Simulation summary

Crystal & Symmetry & System & Functional & Calculated bandgap energy [eV] \\
\hline
gold silver chloride AuAgCl6 & R-3 & -0.5% isotropic strain within the (0001) plane & HSE06 & 1.57 \\
Ga2Al2N3Sb & C2 & - & r2SCAN+D3(BJ) & 0.00 \\